Computed values

With r2SCAN, we obtain for a neutral Al-on-Ga antisite in In3Ga2AlSb6 (space group P2) (24-atom cell) a mean outward shift of the defect site's first shell of neighbours of 0.008 Å and a largest shift of a host atom of 0.009 Å. With HSE06, we obtain for niobium at the scandium position (Nb_Sc) in wolframite-type scandium tantalate (1/4 substitution) (remark: doubtful) a largest spin moment on one atom of 1.116 μB. With HSE06, we obtain for the (110) surface of cubic CoMn2Sn (space group F-43m) (4.2 Å thick) (remark: doubtful: it includes the strain energy of another functional's geometry) a surface energy of 0.5 J/m². With HSE06, we obtain for the (100) surface of BaGa2Ge2 (space group Cmcm) (8.8 Å film) a work function of 3.2 eV. With MACE-MPA-0 (machine-learned potential), we obtain for Sr2CaIn2As4 (space group C2/m) (remark: without LO-TO splitting) a highest zone-center phonon of 201 cm⁻¹. Calculations on orthorhombic AgAuLa2 (space group Pmn21) with SevenNet-l3i5 (machine-learned potential) yield a volume of 29 Å³ per atom. With PET-OMAD-S (machine-learned potential), we obtain for orthorhombic TiV5W6 (space group Immm) a lowest optical phonon at the zone centre (negative if imaginary) of 111.0 cm⁻¹. With BLYP, we obtain for tetragonal ordered CoGe0.2Si0.8 (space group P4/m) a density of states within about 0.2 eV of the Fermi level of 0.644 states/eV per atom. With RS-DDH, we obtain for monoclinic Be2Cd2S7Zn3 (space group Cm) a calculated widest gap near the Fermi level of 3.511 eV and a calculated gap between filled and empty levels of 3.511 eV. With r2SCAN, we obtain for triclinic BrN7Zr6 (space group P1) (pair in the close arrangement) a shortest distance between the two Br atoms of 3.395 Å. With AM05, we obtain for the (11-20) surface of rhombohedral Cu2NiPd (space group R-3m) (3.9 Å thick) a magnetic moment of 0.1 μB per atom. Calculations on U4ReOsAl6 (space group P-3m1) with PBEsol yield a density of states within about 0.4 eV of the Fermi level of 1.622 states/eV per atom, a spin polarisation near the Fermi level of 40.97 % and a largest spin moment on one atom of 1.814 μB. Calculations on the neutral yttrium vacancy (V_Y) in rhombohedral La3ScSe8Y3 (space group R-3m) (relative to the pure elements, supercell of 30 atoms) with AM05 (remark: doubtful: it includes the strain energy of another functional's geometry) yield a formation energy of 2.1 eV. Calculations on the (010) surface of monoclinic Ag2STe2 (space group C2/m) (4.2 Å thick) with PBEsol yield a surface energy of 0.3 J/m². Calculations on Nb substituting for Ta in Ta4CuTe4Se4 (space group I-4m2) (1 in 8) with optPBE-vdW yield a density of states within about 0.4 eV of the Fermi level of 0.683 states/eV per atom. Calculations on a neutral As vacancy (site 2 of 5) in Ga6Al2P3As5 (space group Pm) (32-atom cell) with PBEsol+D3 yield a calculated gap between filled and empty levels of 0.000 eV.